We ran DFT-r2SCAN on cubic Rh2CrGa [No. 225] and found that its interband ε2 (3 eV) is 13 and its interband ε2 (5 eV) is 12. When cubic Pd2Sc2O7 [No. 227] is calculated with r²SCAN shifted to the HSE06 gap, the onset of direct absorption at 10 per μm is 3.30 eV, the direct absorption at 589 nm is 0.00 per μm and the efficiency of an ideal solar cell 0.5 μm thick by direct absorption is 3.7 %. We ran DFT-r2SCAN on Ca3BCNBr2 [Pnma] and found that its electron mass (along b) is 0.60 m_e, its electron mass (along a) is 0.99 m_e and its electron mass (along c) is 1.6 m_e. We ran r²SCAN with spin–orbit coupling on Fr2NaGaP2 [Ibam] and found that its valence spin splitting is 0.00 meV, its valence spin splitting coefficient α is 0.00 eV Å, its conduction spin splitting is 0.00 meV and its conduction spin splitting coefficient α is 0.00 eV Å. We ran DFT-r2SCAN on orthorhombic TaRuRhIr [No. 47] and found that its electrons per atom (filled shells, Ir 5d) is 7.8 and its band centre from the Fermi level (filled shells, Ir 5d) is -3.34 eV. We ran r²SCAN+rVV10 shifted to the HSE06 gap on TaH6C2O2Br3 [P-1] and found that its refractive index at long wavelengths is 1.93, its electronic permittivity is 3.71, its refractive index at 589 nm is 2.00, its birefringence at long wavelengths is 0.215, its birefringence at 589 nm is 0.280 and its Abbe number is 14. We ran DFT-r2SCAN on tetragonal NbRh3Zn2 [No. 123] and found that its energy of formation is -0.51 eV per atom. When monoclinic Na3Mn2TaSe6 [No. 12] is calculated with DFT-r2SCAN, the electrons per atom (filled shells, Mn 3d) is 5.3, the band centre from the valence band top (filled shells, Mn 3d) is -2.93 eV, the electrons per atom (filled shells, Ta 5d) is 3.4, the electrons per atom (filled shells, Se 4p) is 4.9 and the band centre from the valence band top (filled shells, Se 4p) is -2.78 eV.